Simulation summary

1. amorphous InGaZnO4, O atom (bonded to 2 In, 1 Ga and 1 Zn; 3.93 Å from the defect) at an O vacancy (charge 0; the missing O was bonded to 1 In and 2 Ga; nearest metals Ga at 1.6 Å, Ga at 1.8 Å, In at 2.3 Å, Zn at 2.9 Å and Zn at 3.0 Å): HSE06 on r2SCAN geometries (remark: such values missed their lab check; a learned potential made the glass) quadrupole coupling C_Q of ¹⁷O 4.80 MHz